{"compound": "CoO₆RuSr₂", "space_group": "C2/m, #12", "method": "r2SCAN+U", "hole mass (normal to the ab plane) [m_e]": 1.5, "hole mass (along b) [m_e]": 1.5, "hole mass (along a) [m_e]": 39}